Simulation summary

The (100) surface of SrRuIrSi2 (I-4m2) (8.3 Å film) was studied in r2SCAN meta-GGA, where its DOS within ~0.2 eV of E<sub>F</sub> equals 0.512 states/eV per atom.
Within DFT-LDA, a (10-10)-oriented N<sub>4</sub>Sc<sub>2</sub>Zr<sub>3</sub> surface (P-3m1, trigonal) (11.1 Å thick film) is found to have a DOS within ~0.2 eV of E<sub>F</sub> of 0.538 states/eV per atom.
a (1 1 0)-oriented HfSi<sub>2</sub>Ta<sub>3</sub> surface (Fmm2, orthorhombic) (8.8 Å thick film) was studied in HISS+SOC, where its DOS within ~0.2 eV of E<sub>F</sub> equals 0.431 states/eV per atom.
Within DFT-LDA, the (100) surface of ZrNiGe (Pnma) (9.8 Å film) is found to have a DOS within ~0.2 eV of E<sub>F</sub> of 0.636 states/eV per atom.
Within SOGGA, a (1 0 0)-oriented Al<sub>2</sub>OY<sub>4</sub> surface (I4/mmm, tetragonal) (9.1 Å thick film) is found to have a DOS within ~0.2 eV of E<sub>F</sub> of 0.864 states/eV per atom.
Within HSEsol, a (0 1 0)-oriented In<sub>2</sub>Mg surface (Cm, monoclinic) (10.0 Å thick film) (remark: doubtful) is found to have a DOS within ~0.2 eV of E<sub>F</sub> of 0.344 states/eV per atom.
An ultrathin sheet of MnSbTe (P3m1, trigonal) (1 ML) was studied in rVV10, where its DOS within ~0.2 eV of E<sub>F</sub> equals 0.531 states/eV per atom, its spin polarisation near the Fermi level equals -7.82 % and its max. atomic spin moment m<sub>s</sub> equals 2.948 Bohr magnetons.
The (10-10) surface of ScNiAl (P-62m) (17.7 Å film) was studied in DFT (PBEsol), where its DOS within ~0.2 eV of E<sub>F</sub> equals 0.845 states/eV per atom.
Within AM05, a (10-10)-oriented BiMg<sub>5</sub> surface (P-62m, hexagonal) (9.6 Å thick film) (remark: doubtful) is found to have a DOS within ~0.2 eV of E<sub>F</sub> of 0.569 states/eV per atom.
Within optPBE-vdW, a (0001)-oriented Co surface (P6/mmm, hexagonal) (6.4 Å thick film) is found to have a DOS within ~0.2 eV of E<sub>F</sub> of 1.359 states/eV per atom, a spin polarisation near the Fermi level of -77.44 % and a max. atomic spin moment m<sub>s</sub> of 1.718 Bohr magnetons.
Within r2SCAN meta-GGA, a (1 1 0)-oriented AsCCr<sub>3</sub> surface (Cmcm, orthorhombic) (8.4 Å thick film) (remark: not the ground state; doubtful) is found to have a DOS within ~0.2 eV of E<sub>F</sub> of 0.491 states/eV per atom, a spin polarisation near the Fermi level of 20.88 % and a max. atomic spin moment m<sub>s</sub> of 3.042 Bohr magnetons.
The (10-10) surface of HfPdIn (P-62m) (13.1 Å film) was studied in DFT (PBEsol), where its DOS within ~0.2 eV of E<sub>F</sub> equals 0.752 states/eV per atom.